DFT results

Formula; Space group; Theory; Remark; Result
orthorhombic BaCuO₂; Cmcm; r2SCAN+U; -; "largest atomic moment 0.55 μB; magnetisation 0.00 T; lead of parallel spins over the best other order -164 meV per magnetic atom"
orthorhombic Sc₄GaTe; Pnma; r2SCAN; the magnetic order is undecided; "largest atomic moment 0.35 μB; magnetisation 0.00 T; size of the spin polarisation at Fermi level 0.00 %; lead of parallel spins over the best other order -8 meV per magnetic atom"
V2(SO4)3; P21/c; r2SCAN+U; -; "largest atomic moment 1.57 μB; magnetisation 0.22 T; lead of parallel spins over the best other order 1 meV per magnetic atom"
rhombohedral Th₃NpN₆; R3̄; r2SCAN; the magnetic order is undecided; "largest atomic moment 1.19 μB; magnetisation 0.00 T; lead of parallel spins over the best other order -2 meV per magnetic atom"
rhombohedral LaCr₃(BO₃)₄; R32; r2SCAN+U; the magnetic order is undecided; "largest atomic moment 2.43 μB; magnetisation 0.52 T; lead of parallel spins over the best other order 0.0 meV per magnetic atom"
rhombohedral YCr(BO₃)₂; R3̄; r2SCAN+U; the magnetic order is undecided; "largest atomic moment 2.48 μB; magnetisation 0.34 T; lead of parallel spins over the best other order 0.0 meV per magnetic atom"
Er2CoGe2; C2/m; r2SCAN; 4f moments left out; "largest atomic moment 0.80 μB; magnetisation 0.00 T; size of the spin polarisation at Fermi level 0.00 %; lead of parallel spins over the best other order -9 meV per magnetic atom"
monoclinic Cu₂NiO₄; C2/c; r2SCAN+U; -; "largest atomic moment 1.68 μB; magnetisation 0.00 T; lead of parallel spins over the best other order -12 meV per magnetic atom"
double perovskite Ba₂GdRuO₆; -; r2SCAN; -; "largest atomic moment 6.81 μB; magnetisation 0.00 T; lead of parallel spins over the best other order -44 meV per magnetic atom"
tetragonal Fe₈Zn; I4/mmm; r2SCAN; -; "largest atomic moment 2.81 μB; magnetisation 2.29 T; size of the spin polarisation at Fermi level 49 %; lead of parallel spins over the best other order 230 meV per magnetic atom"
tetragonal FeRu₈; I4/mmm; r2SCAN; -; "largest atomic moment 3.01 μB; magnetisation 0.29 T; size of the spin polarisation at Fermi level 14 %; lead of parallel spins over the best other order 19 meV per magnetic atom"
Mn5C2; C2/c; r2SCAN; -; "largest atomic moment 3.01 μB; magnetisation 0.20 T; size of the spin polarisation at Fermi level 13 %; lead of parallel spins over the best other order -97 meV per magnetic atom"
triclinic SrV₂(PO₄)₂F₂; P1; r2SCAN+U; the magnetic order is undecided; "largest atomic moment 1.55 μB; magnetisation 0.25 T; lead of parallel spins over the best other order 1 meV per magnetic atom"
tetragonal Hf₄CoGa; P4/nbm; r2SCAN; -; "largest atomic moment 1.15 μB; magnetisation 0.02 T; size of the spin polarisation at Fermi level 18 %; lead of parallel spins over the best other order 11 meV per magnetic atom"
monoclinic Y₆CN₂; C2/m; r2SCAN; -; "largest atomic moment 0.14 μB; magnetisation 0.00 T; size of the spin polarisation at Fermi level 0.00 %"
ZnMoO2; C2/m; HSE06; -; "largest atomic moment 0.66 μB; magnetisation 0.00 T"